r²SCAN ΔSCF on r²SCAN+rVV10 geometries gives a Ta atom (in Cl4Ta; bonded to 4 Cl, and to 2 O of the surface) of the adsorbed product of the step O-H* + TaCl5 → O-TaCl4* + HCl on hydroxylated monoclinic ZrO2(-111) surface (4.5 bridging OH/nm²) (0.75 nm⁻² coverage) (remark: not checked against measurements; the product may have lower forms; less sure for a transition metal in a compound) a Ta 4f7/2 core-level shift with respect to Ta bound to 5 Cl atoms in gaseous TaCl5 of -2.84 eV, an initial-state contribution to the Ta 4f7/2 core-level shift relative to Ta bonded to 5 Cl in gas-phase TaCl5 of -1.73 eV and an electronic relaxation part of the tantalum 4f7/2 XPS shift, referenced to Ta attached to 5 Cl in TaCl5 vapour of -1.11 eV.

HSE predicts that Hf on Al's site next to Zr on Al's site in wurtzite AlN [P63mc] (charge +1, spin 1/2, about C1 symmetry, nucleus: Al with 4 N at 1.87 to 1.91 Å, 3.09 Å from the atom with the most spin) (remark: the isotropic part lacks core polarization) has an a_iso(²⁷Al) of -6.34 MHz and an axial part b of the aluminum-27 hyperfine interaction (A∥ = A_iso + 2b) of 3.34 MHz.

harmonic transition-state theory on r²SCAN+rVV10//rev-vdW-DF2 gives hydrogen loss from adsorbed CH3CH2OH (CH3CH2OH* → CH2CH2OH* + H*) on the Ru(0001) slab carrying 1.9 preadsorbed C5H4Me groups per nm² (in-plane cell area 1.59 nm²) (remark: the same calculation in rev-vdW-DF2 missed its lab check on clean surfaces' barriers) a base-10 logarithm of the forward reaction rate constant in s⁻¹ at 200 °C of 3.8, a base-10 logarithm of the forward reaction rate constant in s⁻¹ at 300 °C of 5.2, a base-10 logarithm of the forward reaction rate constant in s⁻¹ at 400 °C of 6.3 and a log10 of the reverse rate coefficient in s⁻¹ per surface site at 300 °C, for unit coverages of the reacting species of 3.2.

DD-PBE0 on HSE06 geometries predicts that Ca on Y's site next to Ge on Y's site in cubic Y2O3 [Ia-3] (charge +1, spin 1/2, on the Y site with 6 O at a mean 2.28 Å and the Y site with 6 O at a mean 2.28 Å, about C1 symmetry, nucleus: Ca with 6 O at 2.32 to 2.60 Å, part of the defect, 2.38 Å from the atom with the most spin) has a CQ(⁴³Ca) of -4.33 MHz and a ∫(ρ↑ − ρ↓) dV over the atom's Voronoi cell of -0.004 electrons.